Computed values

Zn2SnO4 (P4122) with Hf on 6.25% of the Zn sites (1.5×10²¹ cm⁻³), periodic array of neutral dopants, site beside 6 O, at the undoped r2SCAN lattice, second-lowest competing form, moved to the site beside 4 O, site symmetry 2
functional: r2SCAN meta-GGA
remark: not checked against measurements
energy relative to the favored configuration with site symmetry 2: 0.50 eV
average bond length around Hf: 1.953 Å
d_min(Hf–NN): 1.942 Å
length of the longest bond between hafnium and its nearest neighbours: 1.964 Å
Hf off-center displacement: 0.01 Å